formula  symmetry  theory  elastic constant (C11) [GPa]  elastic constant (C12) [GPa]  elastic constant (C44) [GPa]
cubic TaNi4Cu  F-43m, cubic  r²SCAN  353  174  123